Computed values

DFT (PBEsol) gives SrTe (strontium telluride) in #194 (+2.4% uniaxial deformation along [11-20], cell otherwise fixed) a strain-induced change in total energy of 3.438 meV/atom and a uniaxial normal stress (compression negative) of 1.266 GPa.